Calculated properties

With SevenNet-0+D3(BJ) (machine-learned potential), we obtain for In2NP (space group P3m1) (+0.75% biaxial strain in the (0001) plane) an energy relative to the unstrained structure of 0.838 meV per atom and an average in-plane normal stress (+ tensile, − compressive) of 0.884 GPa.
With PET-OMAD-S (machine-learned potential), we obtain for Mg2CuAlSe4 (space group I-42m, no. 121) (-1.5% biaxial strain in the (100) plane) an energy relative to the unstrained structure of 1.887 meV per atom and an average in-plane normal stress (+ tensile, − compressive) of -0.869 GPa.